First-principles data

Sc4GeO8 [C2/m], neutral Sc vacancy (4-fold site), 26-atom cell by r2SCAN+D3(BJ)-ATM (remark: doubtful) => net μ_spin per cell 1 μ_B, maximum site-projected spin moment 0.817 μ_B
InGa6As4Sb3 [P1], neutral Sb-on-Ga antisite (site 2 of 6), 28-atom cell by DFT-PBEsol (remark: doubtful) => net μ_spin per cell 0.217 μ_B, maximum site-projected spin moment 0.031 μ_B
MgCdHgTe3 [P-4m2], manganese atom occupying a cadmium lattice site, 1 in 4 by DFT-r2SCAN => net μ_spin per cell 5 μ_B, maximum site-projected spin moment 4.383 μ_B
ilmenite-type ZnSiO3, sodium atom occupying a zinc lattice site, 1 in 8 by AM05 (remark: doubtful: the moment doesn't fit the electron count, so bands are partly filled on this k-mesh) => net μ_spin per cell 0.746 μ_B, maximum site-projected spin moment 0.041 μ_B
BeZn5S3Se3 [Cm], arsenic atom occupying a sulfur lattice site (site 2 of 3), 1 in 9 by DFT-PBEsol (remark: doubtful: it relaxed to a cell whose proportions differ from the given one's by over 8%) => net μ_spin per cell 0.332 μ_B, maximum site-projected spin moment 0.065 μ_B
MnBi2S4 [C2/m], neutral Bi vacancy (7-fold site), 28-atom cell by optB86b-vdW (remark: not the ground state) => net μ_spin per cell 17 μ_B, maximum site-projected spin moment 4.197 μ_B
2H-WSe2, nickel atom occupying a tungsten lattice site, 1 in 18 by DSH => net μ_spin per cell 2 μ_B, maximum site-projected spin moment 1.591 μ_B
MnFeBr4 [R-3m], tellurium atom occupying a bromine lattice site (next to 3 Mn), 1 in 16 by DFT-r2SCAN => net μ_spin per cell 35.07 μ_B, maximum site-projected spin moment 4.593 μ_B
MnCr2S4 [P-1], neutral sulfur monovacancy (4-fold site), 28-atom cell by v2-sregTM => net μ_spin per cell 0.006 μ_B, maximum site-projected spin moment 3.931 μ_B
Cs2GeF2Cl4 [I4/mmm], Ga substituting for Ge, 1 in 4 by DFT-PBEsol (remark: doubtful) => net μ_spin per cell 0.315 μ_B, maximum site-projected spin moment 0.030 μ_B
InCrBF6 [P1], O substituting for F (site 4 of 6), 16.7% O by OFR2 => net μ_spin per cell 3 μ_B, maximum site-projected spin moment 2.982 μ_B
RbZn4P3 [R-3m], neutral phosphorus monovacancy (4-fold site), 32-atom cell by DFT-r2SCAN (remark: doubtful: the moment doesn't fit the electron count, so bands are partly filled on this k-mesh) => net μ_spin per cell 0.778 μ_B, maximum site-projected spin moment 0.093 μ_B
wolframite-type MgWO4 [P2/c], Hf substituting for W, 1 in 8 by DFT-r2SCAN => net μ_spin per cell 2 μ_B, maximum site-projected spin moment 0.732 μ_B
AgCrP2S6 [P2/c], mercury atom occupying a silver lattice site, 1 in 4 by TASK (remark: not the ground state) => net μ_spin per cell 13 μ_B, maximum site-projected spin moment 3.432 μ_B
La2FeZnC [P4/mmm], nickel atom occupying a zinc lattice site, 1 in 6 by DFT-PBEsol (remark: doubtful) => net μ_spin per cell 0.300 μ_B
geikielite (MgTiO3) [R-3], Cu substituting for Ti, 7.14% Cu by DFT-PBEsol => net μ_spin per cell 1 μ_B, maximum site-projected spin moment 0.428 μ_B